Calculated properties

With DFT (PBEsol), we obtain for a 2D slab of Zr$_3$TeS$_5$ (remark: doubtful: the cell and its end members may not have kept one structure) a mixing energy relative to isostructural ZrTe$_2$ and ZrS$_2$ sheets of 2.836 meV atom⁻¹.